The (0001) facet of Ta₂ZrSi₂C₂ [R3̄m] (slab: large) was studied in BEEF-vdW, on RPBE's structures, where its E_ads of CO (BEEF-vdW) equals -1.16 eV.
Within BEEF-vdW, on RPBE's structures, the (110) facet of C11b MoSi₂ (slab: large) is found to have an E_ads of CO (BEEF-vdW) of -1.70 eV.